freestanding (112)-oriented tetragonal HfO2 (P42/nmc) thin film with a thickness of 8 cation layers, indexed on a 3.6 × 3.6 × 5.2 Å cell, at -3% biaxial strain, bare; one-shot HSE06 on r2SCAN+rVV10 orbitals and geometries (remark: this method missed its lab check; it may have no barrier to the lower form; only metastable; the k-mesh can miss a band edge); ionisation energy (from the bulk band edge, mean of both faces): 8.07 eV
substrate-free HfO2 film with a thickness of 6 cation layers, cut parallel to the (001) plane of the polar Pca21 crystal, polar axis c, 1×2 cell, with 2 × (OH⁻ added on the positive face and H⁺ added on the negative face), doped with 1 Zr for Hf per 52 Å² cell, dopants in the outermost cation layer at the polarization's positive face; one-shot HSE06 on r2SCAN+rVV10 orbitals and geometries (remark: not checked against measurements; sensitive to the arrangement of H; the k-mesh can miss a band edge); ionisation energy (polarization's positive face): 7.67 eV; ionisation energy (polarization's negative face): 6.57 eV; electron affinity (polarization's positive face): 2.42 eV; electron affinity (polarization's negative face): 1.32 eV; calculated band gap (counting any surface states): 5.25 eV
a free-standing (100) film of 6 cation layers cut from polar orthorhombic (Pca21) ZrO2, polar axis c, with 2 × (O replaced by 2 F) on each face per 26 Å² cell; r2SCAN+rVV10 (remark: not checked against measurements; the k-mesh can miss a band edge); ionisation energy (mean of both faces): 9.48 eV; electron affinity (mean of both faces): 4.94 eV; calculated band gap (counting any surface states): 4.54 eV
substrate-free film of 10 cation layers cut parallel to (11-20) from a wurtzite-type GaN crystal (P63mc), in-plane lattice relaxed, with areas as cut, bare; one-shot HSE06 on r2SCAN+rVV10 orbitals and geometries (remark: not checked against measurements; the k-mesh can miss a band edge); ionisation energy (mean of both faces): 6.66 eV; electron affinity (mean of both faces): 3.63 eV; calculated band gap (counting any surface states): 3.03 eV